Calculated properties

1. low quartz (O2Si), P–F defect pair (P_{Si}–F_{i}), charge +1, spin 1/2, about C1 symmetry, nucleus: O with 2 Si at 1.60 to 1.61 Å, 2.58 Å from the atom with the most spin: HSE06 (remark: HSE06, which gave the structure, may spread the hole too far) principal ¹⁷O hyperfine value (smallest in size) -2.11 MHz, principal ¹⁷O hyperfine value (middle in size) -2.34 MHz, principal ¹⁷O hyperfine value (largest in size) -18.7 MHz, core-polarization part of the isotropic ¹⁷O hyperfine coupling 4.27 MHz
2. baddeleyite-type HfO2, Co interstitial (Co_{i}), charge +3, spin 1, about Ci symmetry, nucleus: O with 1 Co at 1.84 Å and 3 Hf at 2.19 to 2.28 Å, 1.84 Å from the atom with the most spin, mean of 2 alike: HSE06 principal ¹⁷O hyperfine value (smallest in size) -2.56 MHz, principal ¹⁷O hyperfine value (middle in size) 4.06 MHz, principal ¹⁷O hyperfine value (largest in size) -9.32 MHz, core-polarization part of the isotropic ¹⁷O hyperfine coupling -0.86 MHz
3. α-Al2O3 (space group R-3c), vacancy of Al next to interstitial H, charge -1, spin 1/2, about C1 symmetry, nucleus: O with 3 Al at 1.78 to 1.86 Å and 1 H at 2.04 Å, 3.14 Å from the atom with the most spin: HSE06 principal ¹⁷O hyperfine value (smallest in size) -0.41 MHz, principal ¹⁷O hyperfine value (middle in size) -0.48 MHz, principal ¹⁷O hyperfine value (largest in size) -9.16 MHz, core-polarization part of the isotropic ¹⁷O hyperfine coupling 2.22 MHz